DFT results

Task: estimate the ωB97X-D3(BJ) result for gaseous SnMeBr3⁻ (doublet, anion of: tribromo(methyl)tin).
Answer: zero-point energy 1.030 eV, lowest harmonic wavenumber 14 cm-1 and highest harmonic wavenumber 3173 cm-1

Task: estimate the ωB97X-D3(BJ) result for gaseous Al(iPr) (name: isopropylaluminium).
Answer: zero-point energy 2.502 eV

Q: What does ωB97X-D3(BJ) give for gaseous PtH⁻ (singlet, anion of: platinum monohydride)?
A: The zero-point energy is 0.145 eV and the harmonic wavenumber is 2339 cm-1.

Q: What does ωB97X-D3(BJ) give for gaseous Sn(vinyl)⁺ (singlet, cation of: vinyltin)?
A: The zero-point energy is 1.112 eV, the lowest harmonic wavenumber is 137 cm-1 and the highest harmonic wavenumber is 3228 cm-1.

Q: What does ωB97X-D3(BJ) give for gaseous Cu(CO)2 (name: dicarbonylcopper)?
A: The zero-point energy is 0.399 eV, the lowest harmonic wavenumber is 56 cm-1 and the highest harmonic wavenumber is 2167 cm-1.

Q: What does ωB97X-D3(BJ) give for gaseous InF3(NCMe)⁺ (doublet, cation of: (acetonitrile)trifluoroindium)?
A: The zero-point energy is 1.421 eV.

Task: estimate the ωB97X-D3(BJ) result for gaseous ScBr2(NH2) (name: amidodibromoscandium).
Answer: zero-point energy 0.724 eV, lowest harmonic wavenumber 62 cm-1 and highest harmonic wavenumber 3640 cm-1

Task: estimate the ωB97X-D3(BJ) result for gaseous MoCl5(SMe)⁻ (doublet, anion of: pentachloro(methanethiolato)molybdenum).
Answer: zero-point energy 1.249 eV

Q: What does ωB97X-D3(BJ) give for gaseous BMeCl2 (name: dichloro(methyl)borane)?
A: The zero-point energy is 1.179 eV, the lowest harmonic wavenumber is 37 cm-1 and the highest harmonic wavenumber is 3169 cm-1.

Task: estimate the ωB97X-D3(BJ) result for gaseous VOCl2⁺ (singlet, cation of: dichlorooxovanadium).
Answer: zero-point energy 0.185 eV

Task: estimate the ωB97X-D3(BJ) result for gaseous WO2Br2 (name: dibromodioxotungsten).
Answer: zero-point energy 0.232 eV, lowest harmonic wavenumber 78 cm-1 and highest harmonic wavenumber 1090 cm-1

Task: estimate the ωB97X-D3(BJ) result for gaseous InI⁻ (doublet, anion of: indium monoiodide).
Answer: zero-point energy 0.009 eV and harmonic wavenumber 142 cm-1

Q: What does ωB97X-D3(BJ) give for gaseous CF2=C=CF2⁻ (doublet, anion of: tetrafluoroallene)?
A: The zero-point energy is 0.589 eV, the lowest harmonic wavenumber is 57 cm-1 and the highest harmonic wavenumber is 1490 cm-1.

Task: estimate the ωB97X-D3(BJ) result for gaseous SnH3(NCO) (name: trihydrido(isocyanato)tin).
Answer: zero-point energy 0.928 eV, lowest harmonic wavenumber 20 cm-1 and highest harmonic wavenumber 2345 cm-1

Q: What does ωB97X-D3(BJ) give for gaseous Me2C=CH2⁺ (doublet, cation of: isobutene)?
A: The zero-point energy is 2.873 eV.

Task: estimate the ωB97X-D3(BJ) result for gaseous C2H5I (name: iodoethane).
Answer: zero-point energy 1.801 eV, lowest harmonic wavenumber 259 cm-1 and highest harmonic wavenumber 3194 cm-1

Task: estimate the ωB97X-D3(BJ) result for gaseous TiH (name: titanium monohydride).
Answer: zero-point energy 0.092 eV and harmonic wavenumber 1491 cm-1

Task: estimate the ωB97X-D3(BJ) result for gaseous Mo(EtCp)(CO)(NO)⁺ (doublet, cation of: carbonyl(ethylcyclopentadienyl)(nitrosyl)molybdenum).
Answer: zero-point energy 4.314 eV

Q: What does ωB97X-D3(BJ) give for gaseous BiF4⁻ (singlet, anion of: bismuth tetrafluoride)?
A: The zero-point energy is 0.161 eV, the lowest harmonic wavenumber is 71 cm-1 and the highest harmonic wavenumber is 551 cm-1.

Q: What does ωB97X-D3(BJ) give for gaseous Hf(iPr)Cl3⁺ (doublet, cation of: trichloro(isopropyl)hafnium)?
A: The zero-point energy is 2.566 eV.

Q: What does ωB97X-D3(BJ) give for gaseous WCp⁺ (quintet, cation of: (cyclopentadienyl)tungsten) (remark: a ground state's spin is unsure; the ion may have a lower form)?
A: The zero-point energy is 2.291 eV.

Task: estimate the ωB97X-D3(BJ) result for gaseous GeH2(vinyl)⁻ (singlet, anion of: dihydrido(vinyl)germanium).
Answer: zero-point energy 1.480 eV, lowest harmonic wavenumber 156 cm-1 and highest harmonic wavenumber 3158 cm-1

Q: What does ωB97X-D3(BJ) give for gaseous Mn(EtCp)⁺ (sextet, cation of: (ethylcyclopentadienyl)manganese)?
A: The zero-point energy is 3.828 eV.

Task: estimate the ωB97X-D3(BJ) result for gaseous MoO(acac)2⁺ (doublet, cation of: bis(acetylacetonato)oxomolybdenum).
Answer: zero-point energy 6.304 eV